Compound, System, Functional, Remark, Arrhenius-form activation energy for release of the gaseous product from the surface at 250 °C [eV], log10 of the rate coefficient for desorption of the gaseous product in s⁻¹ at 250 °C
Cu(111) (clean surface), "reaction [C6H6N]* + SiH(NMe2)3 → NMe2* + [C6H6N]SiH(NMe2)2 (SiH(NMe2)3 = tris(dimethylamino)silane) at a full inhibitor layer of aniline (bound by aniline → C6H6N* + ½ H2; 5.4 per nm²), 10 Pa gas pressure, 1.48 nm² cell", transition-state theory on rev-vdW-DF2//r2SCAN+rVV10, "not checked against measurements; a surface atom is drawn up, over an unknown barrier; with estimated vibrations", 0.63, 12.3